First-principles data

| formula | space group | experimental value | functional | result |
|---|---|---|---|---|
| RhPd$_{3}$Sn$_{4}$ | Pm | - | r2SCAN | ΔE$_{f}$ -0.51 eV per atom |
| Hf$_{2}$NbFe | P4/mmm | - | r2SCAN | average volume per atom 17.9 Å³/atom |
| ordered Hf$_{0.5}$Ti$_{0.5}$Au$_{3}$ | Pmm2 | - | r2SCAN | stiffness matrix element C$_{11}$ 261 GPa; stiffness matrix element C$_{12}$ 120 GPa; stiffness matrix element C$_{13}$ 110 GPa; stiffness matrix element C$_{22}$ 207 GPa; stiffness matrix element C$_{23}$ 146 GPa; stiffness matrix element C$_{33}$ 267 GPa |
| Fr$_{3}$PtO$_{4}$ | I4/mmm | - | r2SCAN | ab-plane hole mass 7.7 mₑ; m$_{h}$* (∥ c) 4.9 mₑ |
| Rb$_{3}$ScF$_{6}$ | Fm$\bar{3}$m | - | r2SCAN | average volume per atom 19.8 Å³/atom |
| C18H10CrO5 | P-1 | - | r2SCAN+rVV10 | effective electron mass at 2° to the [1$\bar{1}$0] direction 2.1 mₑ; effective electron mass at 21° to the [110] direction 10 mₑ; effective mass of electrons at an angle of 16° to the normal of the ab plane 16 mₑ |
| LaIn(AsO$_{4}$)$_{2}$ | I$\bar{4}$ | - | r2SCAN | band-gap shift per unit pressure 51.2 meV/GPa; theoretical volumetric deformation potential of the energy gap -7.26 eV; theoretical volume deformation potential of the minimum direct band gap -7.26 eV; bulk modulus of elasticity 142 GPa |
| MnPd$_{5}$Zn$_{6}$ | Immm | - | r2SCAN | J$_{s}$ 0.26 T; degree of spin polarisation at the Fermi energy -13 % |
| K2HfSnTe4 | P2/m | - | r2SCAN+rVV10 shifted to the HSE06 gap | RI at 589 nm (along a) 2.41; refractive index along the b axis at 589 nm 2.54; index of refraction at 589 nm for light polarized perpendicular to the ab-plane 2.97 |
| Bi$_{2}$OS$_{2}$ | Ibam | - | r2SCAN+rVV10 | average volume per atom 21.6 Å³/atom |
| Rb2CaPaS4 | P2/m | - | HSE06 | theoretical smallest direct gap 2.04 eV |
| Na2LiLaI6 | R3 | - | r2SCAN+rVV10 | nearest-neighbour bond length d(Li–I) 2.97 Å; nearest-neighbour bond length d(Na–I) 3.11 Å; nearest-neighbour bond length d(La–I) 3.15 Å |
| BS$_{2}$ | P2$_{1}$/c | - | r2SCAN+rVV10 | band-gap shift per unit pressure -124 meV/GPa; theoretical volumetric deformation potential of the energy gap 1.71 eV; theoretical volume deformation potential of the minimum direct band gap 0.81 eV; bulk modulus of elasticity 13.7 GPa |
| Ta$_{4}$GeB$_{3}$ | P6$_{3}$/mmc | - | r2SCAN | unscreened plasma energy of the conduction electrons 4.17 eV; lowest of the three principal unscreened plasma energies 3.81 eV; lowest plasmon frequency 21.17 eV; α$_{s}$ (opaque sample) 46 %; visible light transmission (VLT) through a 10 nm film 25 %; spectral width of the indefinite-permittivity range 0.00 eV |
| CuHgPuO5 | C2/c | - | r2SCAN | Cu local moment -0.64 Bohr magnetons; Pu local moment 1.82 Bohr magnetons |
| LiBa3US6 | R-3c | - | r2SCAN+rVV10 | net magnetization 0.00 μ_B/atom |
| Li$_{2}$CaPuF$_{8}$ | I$\bar{4}$ | - | r2SCAN shifted to the HSE06 gap | optical absorption edge at 1 μm⁻¹ (direct transitions only) 4.15 eV; theoretical absorption threshold measured from the band-gap energy 0.02 eV; optical absorption edge at 10 μm⁻¹ (direct transitions only) 6.25 eV; direct contribution to the absorption coefficient at 589 nm 0.00 per μm; ideal solar cell efficiency η (thickness L = 0.5 μm, direct absorption) 0.0 % |
| RbTlInCl3 | C2/m | - | HSE06 | theoretical smallest direct gap 2.32 eV; theoretical SOC-corrected band gap 1.92 eV; theoretical direct gap E$_{g}$,dir with spin-orbit coupling included 2.24 eV |
| B2 FeRh | Pm$\bar{3}$m | saturation moment per atom = 1.85 μB (CsCl-type, polycrystal, 52.0 at.% Rh; high-temperature ferromagnetic phase, extrapolated to 0 K, magnetization) | r2SCAN | net magnetization 2.21 μ_B/atom |
| V$_{7}$Mo$_{3}$Cr$_{2}$ | I4/mmm | - | r2SCAN | occupation n_3d per V atom 3.9; centroid of the occupied V 3d PDOS (E$_{F}$ = 0) -1.56 eV; occupation n_4d per Mo atom 5.5; centroid of the occupied Mo 4d PDOS (E$_{F}$ = 0) -2.17 eV; occupation n_3d per Cr atom 5.1; centroid of the occupied Cr 3d PDOS (E$_{F}$ = 0) -1.64 eV |
| Zr$_{2}$NiGeSi | C2/m | - | r2SCAN | zirconium 4d density of states at the Fermi energy per eV per zirconium atom 1.05; nickel 3d density of states at the Fermi energy per eV per nickel atom 0.60; germanium 4s density of states at the Fermi energy per eV per germanium atom 0.007; germanium 4p density of states at the Fermi energy per eV per germanium atom 0.14; silicon 3p density of states at the Fermi energy per eV per silicon atom 0.16 |
| CaFeCoSi2 | I-4m2 | - | r2SCAN | density of states at the Fermi level 0.49 per eV per atom |
| Ni$_{9}$Al$_{2}$Sb | P4/mmm | - | r2SCAN | rigidity modulus 101 GPa; E 259 GPa; lateral contraction ratio ν 0.28; density 8.48 g/cm^3; bulk modulus of elasticity 197 GPa; A^U 0.43 |
| La$_{2}$MgMnO$_{6}$ | R$\bar{3}$ | - | r2SCAN+U | ab-plane effective electron mass 2.2 mₑ; m$_{e}$*[001] 1.8 mₑ |